PBEsol predicts that Va_Sn⁰ (next to 3 Ge and 1 Si) in Sn₂GeSi₉ in #156 (48-atom supercell, elemental reference states) has a defect formation enthalpy ΔHf of 1.11 eV. vdW-DF-cx gives Hᵢ⁰ in CuTi₁₀Sb₅ in #5 (32-atom supercell, elemental reference states) (remark: doubtful: it includes the strain energy of another functional's geometry) a defect formation enthalpy ΔHf of -0.52 eV. mBEEF gives Va_Nb⁰ in Ni₄RhNb in #216 (24-atom supercell, elemental reference states) (remark: doubtful: it includes the strain energy of another functional's geometry) a defect formation enthalpy ΔHf of 4.64 eV. PET-OMAD-S (machine-learned potential) gives Va_As⁰ in AlTi₆As₂ in #157 (27-atom supercell, elemental reference states) a defect formation enthalpy ΔHf of 3.91 eV. PBEsol predicts that Va_As⁰ in Al₂SrAs₂ in #194 (40-atom supercell, elemental reference states) has a defect formation enthalpy ΔHf of 3.26 eV. HSE06 gives a neutral Ni-on-Si antisite (next to 5 Ni, 2 Ru and 6 Si) in RuNi3Si4 in R3 (32-atom cell, from the pure elements) (remark: doubtful: it includes the strain energy of another functional's geometry) a defect formation enthalpy ΔHf of -0.03 eV. r2SCAN+SOC gives a neutral Rh vacancy in Nb3Rh in Fm-3m (32-atom cell, Nb-rich) (remark: doubtful: it includes the strain energy of another functional's geometry) a defect formation enthalpy ΔHf of 2.74 eV. LDA predicts that a neutral Ni vacancy in LiScNiSi in F-43m (32-atom cell, from the pure elements) (remark: doubtful: it includes the strain energy of another functional's geometry) has a defect formation enthalpy ΔHf of 2.26 eV. HSE06 predicts that Va_Cu⁰ (next to 3 Ga and 6 La) in GaCuLa in #157 (27-atom supercell, elemental reference states) (remark: doubtful: it includes the strain energy of another functional's geometry) has a defect formation enthalpy ΔHf of 0.17 eV. MACE-MPA-0 (machine-learned potential) gives Va_O⁰ (next to 1 Cd and 3 Zn) in Zn₅CdO₆ in #21 (24-atom supercell, elemental reference states) a defect formation enthalpy ΔHf of 3.74 eV. rVV10 gives Hᵢ⁰ in Al₆PtSr in #123 (32-atom supercell, elemental reference states) (remark: doubtful: it includes the strain energy of another functional's geometry) a defect formation enthalpy ΔHf of 0.59 eV. r2SCAN+rVV10 predicts that Oᵢ⁰ in Al₂SrS₄ in #66 (28-atom supercell, elemental reference states) has a defect formation enthalpy ΔHf of -1.05 eV. PET-OMat-S (machine-learned potential) predicts that Coᵢ⁰ in Al₅Co in #140 (24-atom cell, Al-rich growth conditions) has a defect formation enthalpy ΔHf of 0.99 eV. SevenNet-0 (machine-learned potential) gives a neutral Se vacancy (site 2 of 2) in Sc4SiSe3 in I4/mmm (32-atom cell, from the pure elements) a defect formation enthalpy ΔHf of 3.74 eV. r2SCAN+SOC predicts that In_As⁰ in GaIn₄NAs₄ in #82 (30-atom supercell, elemental reference states) (remark: doubtful: it includes the strain energy of another functional's geometry) has a defect formation enthalpy ΔHf of 2.46 eV. MACE-MPA-0 (machine-learned potential) gives Va_Al⁰ (next to 6 Al, 4 Cu and 4 Ir) in Al₆Cu₂IrRu₃ in #123 (48-atom supercell, elemental reference states) a defect formation enthalpy ΔHf of 1.79 eV. HSE06 gives a neutral Mg vacancy (site 2 of 5) in CaMg14Hf in P4/mmm (32-atom cell, from the pure elements) (remark: doubtful: it includes the strain energy of another functional's geometry) a defect formation enthalpy ΔHf of 0.79 eV. r2SCAN gives Va_Ba⁰ in In₂PtRhBa in #129 (30-atom supercell, elemental reference states) a defect formation enthalpy ΔHf of 3.68 eV. r2SCAN predicts that Ga_V⁰ (site 2 of 2) in GaV₃N in #63 (30-atom supercell, elemental reference states) has a defect formation enthalpy ΔHf of 2.21 eV. rev-vdW-DF2 gives Va_Se⁰ (site 1 of 4) in SnW₃S₄Se₄ in #6 (24-atom supercell, elemental reference states) (remark: doubtful: it includes the strain energy of another functional's geometry) a defect formation enthalpy ΔHf of 0.37 eV. PBEsol gives a neutral B interstitial in Nb2Cr in I4/mmm (27-atom cell, Nb-rich) a defect formation enthalpy ΔHf of 0.22 eV. SCAN+rVV10 gives Va_O⁰ in Zr₄O in #221 (40-atom cell, O-rich growth conditions) (remark: doubtful: it includes the strain energy of another functional's geometry) a defect formation enthalpy ΔHf of 6.69 eV. r2SCAN predicts that a neutral Mn vacancy in Li2MnF5 in C2/c (32-atom cell, from the pure elements) (remark: doubtful) has a defect formation enthalpy ΔHf of 7.88 eV. LDA predicts that a neutral In vacancy (site 2 of 4) in In4AlP4Sb in Cm (30-atom cell, from the pure elements) (remark: doubtful: it includes the strain energy of another functional's geometry) has a defect formation enthalpy ΔHf of 4.03 eV.